Simulation summary

When monoclinic Mo1 Nb2 O8 (Cm, #8) is calculated with HSE, the calculated E$_{gap}$ is 3.18 eV.